sapphire (aluminum oxide), Zr_Al, neutral, 1 unpaired electron by r2SCAN → d(Zr–O) for the 4th nearest O atom 2.18 Å, k_stretch(Zr–O) for the 4th nearest O 7.4 eV/Å², d(Zr–O) for the 5th nearest O atom 2.19 Å, k_stretch(Zr–O) for the 5th nearest O 4.4 eV/Å², d(Zr–O) for the 6th nearest O atom 2.20 Å, k_stretch(Zr–O) for the 6th nearest O 6.2 eV/Å²